Computed values

| crystal | system | theory | remark | result |
|---|---|---|---|---|
| polar o-phase (Pca21) HfO<sub>2</sub> (001) film with 2 layers of metal ions and vacuum on both sides | polarization along c, per 26 Å² cell: 2 H<sub>2</sub>O on each side, 1 H⁺ removed from the positive side and added to the negative side | HSE06 on r2SCAN+rVV10 geometries | not checked against measurements; rough, as the bare film leaves this phase | H<sub>2</sub>O uptake energy per cell with respect to the clean slab (negative values favor uptake) -4.410 eV |
| anatase TiO2 with 2 Gd for Ti and 1 O vacancy in 16 formula units | lowest arrangement found, stress-free, space group P1, the ideal anatase cell's axes a ≤ b, single domain at 0 K and fixed strain | r2SCAN+rVV10 with PBEsol's Born charges and ε∞ | this method missed its lab check; the anatase cell is probably only metastable; the cell is polar, so this may be a frozen ferroelectric's response | mean static dielectric constant ε<sub>0</sub> 35.4; static relative permittivity along the a axis 35.7; b-axis static k value 48.7; static permittivity parallel to the c axis 21.7 |
| reaction H2O* + O* → 2 OH* on Mo/Si-terminated tetragonal MoSi2(110) | - | optB88-vdW//rev-vdW-DF2 | the same calculation in rev-vdW-DF2 missed its lab check; a lower minimum lies just before the saddle | activation energy relative to the separately adsorbed reactants 0.27 eV |
| clean a-InGaZnO<sub>4</sub> | etch step *GaCl2 + *O + HCl(g) → *GaCl2-Cl + *O-H (HCl splitting its H-Cl bond; once the site has reacted with 2 HCl), surface unit cell of 1.16 nm² | r2SCAN+rVV10 | one patch of a glass that a learned potential made | ΔZPE of adsorption before reaction 0.05 eV |